Calculations on tetragonal RbLi2F3 [I4/mmm] with r²SCAN yield a conduction-band density-of-states effective mass of 0.58 m0, a conduction band effective density of states N_c at 300 K of 1.1e+19 cm^-3, an E_CB2 − E_CB1 of 1.60 eV, a hole effective mass of 2.5 m0, a valence band DOS mass of 14 m0 and a N_v at 300 K of 1.3e+21 cm^-3. With r²SCAN, we obtain for monoclinic NbON [C2/m] a conduction-band density-of-states effective mass of 3.3 m0, a conduction band effective density of states N_c at 300 K of 1.5e+20 cm^-3, an E_CB2 − E_CB1 of 0.14 eV, a hole effective mass of 1.2 m0, a valence band DOS mass of 2.8 m0 and a N_v at 300 K of 1.2e+20 cm^-3. With r²SCAN, we obtain for RbBa2(N3)5 [P2/c] a conduction-band density-of-states effective mass of 2.0 m0, a conduction band effective density of states N_c at 300 K of 7.2e+19 cm^-3, an E_CB2 − E_CB1 of 0.05 eV, a hole effective mass of 7.6 m0, a valence band DOS mass of 6.3 m0 and a N_v at 300 K of 4e+20 cm^-3. With r2SCAN+rVV10, we obtain for C8H14O4 [P21/c] a conduction-band density-of-states effective mass of 11 m0, a conduction band effective density of states N_c at 300 K of 9.1e+20 cm^-3, an E_CB2 − E_CB1 of 0.00 eV, a hole effective mass of 32 m0, a valence band DOS mass of 19 m0 and a N_v at 300 K of 2e+21 cm^-3. With r2SCAN+rVV10, we obtain for triclinic C32H30N6O6V2 [P-1] a conduction-band density-of-states effective mass of 5.3 m0, a conduction band effective density of states N_c at 300 K of 3e+20 cm^-3, an E_CB2 − E_CB1 of 0.04 eV, a hole effective mass of 36 m0, a valence band DOS mass of 12 m0 and a N_v at 300 K of 1.1e+21 cm^-3. With r²SCAN, we obtain for monoclinic Ba6Ca2Ru3TaO18 [Cm] a conduction-band density-of-states effective mass of 5.4 m0, a conduction band effective density of states N_c at 300 K of 3.1e+20 cm^-3, a CB1–CB2 separation within the CBM spin channel of 0.02 eV, a hole effective mass of 11 m0, a valence band DOS mass of 7.3 m0 and a N_v at 300 K of 4.9e+20 cm^-3. Calculations on rhombohedral Li6US6 [R-3m] with r²SCAN yield a conduction-band density-of-states effective mass of 31 m0, a conduction band effective density of states N_c at 300 K of 4.3e+21 cm^-3, an E_CB2 − E_CB1 of 0.29 eV, a hole effective mass of 0.99 m0, a valence band DOS mass of 0.98 m0 and a N_v at 300 K of 2.4e+19 cm^-3. Calculations on FeOF [Pmc21] with r2SCAN+U yield a conduction-band density-of-states effective mass of 19 m0, a conduction band effective density of states N_c at 300 K of 2e+21 cm^-3, a CB1–CB2 separation within the CBM spin channel of 0.00 eV, a spin splitting between the conduction band edges of 0.01 eV, a hole effective mass of 2.4 m0 and a valence band DOS mass of 2.3 m0. With r2SCAN+rVV10, we obtain for trigonal CaZn2(BO3)2 [P-3] a conduction-band density-of-states effective mass of 0.61 m0, a conduction band effective density of states N_c at 300 K of 1.2e+19 cm^-3, an E_CB2 − E_CB1 of 1.50 eV, a hole effective mass of 3.7 m0, a valence band DOS mass of 14 m0 and a N_v at 300 K of 1.3e+21 cm^-3. Calculations on monoclinic Sr6Y2Al4O15 [C2] with r²SCAN yield a conduction-band density-of-states effective mass of 0.44 m0, a conduction band effective density of states N_c at 300 K of 7.4e+18 cm^-3, an E_CB2 − E_CB1 of 1.12 eV, a hole effective mass of 8.6 m0, a valence band DOS mass of 6.4 m0 and a N_v at 300 K of 4.1e+20 cm^-3. With r2SCAN+rVV10, we obtain for orthorhombic Cs6Te2Se [Immm] a conduction-band density-of-states effective mass of 0.33 m0, a conduction band effective density of states N_c at 300 K of 4.8e+18 cm^-3, an E_CB2 − E_CB1 of 0.56 eV, a hole effective mass of 3.2 m0, a valence band DOS mass of 9.6 m0 and a N_v at 300 K of 7.5e+20 cm^-3. Calculations on monoclinic LiYb2Cl5 [C2/c] with r²SCAN yield a conduction-band density-of-states effective mass of 0.38 m0, a conduction band effective density of states N_c at 300 K of 5.9e+18 cm^-3, an E_CB2 − E_CB1 of 0.70 eV and an E(VB) − E(VB−1) of 0.00 eV. Calculations on monoclinic CsLiMgS2 [C2/m] with r2SCAN+rVV10 yield a conduction-band density-of-states effective mass of 0.42 m0, a conduction band effective density of states N_c at 300 K of 6.7e+18 cm^-3, an E_CB2 − E_CB1 of 0.58 eV, a hole effective mass of 3.0 m0, a valence band DOS mass of 6.9 m0 and a N_v at 300 K of 4.5e+20 cm^-3. Calculations on cubic Cs2LiSbBr6 [Fm-3m] with r2SCAN+rVV10 yield a conduction-band density-of-states effective mass of 1.4 m0, a conduction band effective density of states N_c at 300 K of 4.3e+19 cm^-3, an E_CB2 − E_CB1 of 0.91 eV, a hole effective mass of 1.2 m0, a valence band DOS mass of 4.5 m0 and a N_v at 300 K of 2.4e+20 cm^-3. Calculations on trigonal Sr6N3Cl2F [P-3m1] with r²SCAN yield a conduction-band density-of-states effective mass of 0.64 m0, a conduction band effective density of states N_c at 300 K of 1.3e+19 cm^-3, an E_CB2 − E_CB1 of 0.29 eV, a hole effective mass of 12 m0, a valence band DOS mass of 19 m0 and a N_v at 300 K of 2.1e+21 cm^-3. Calculations on monoclinic C13H15N3O2 [P2_1/m] with r2SCAN+rVV10 yield a conduction-band density-of-states effective mass of 5.5 m0, a conduction band effective density of states N_c at 300 K of 3.2e+20 cm^-3, an E_CB2 − E_CB1 of 0.60 eV, a hole effective mass of 21 m0, a valence band DOS mass of 12 m0 and a N_v at 300 K of 1e+21 cm^-3.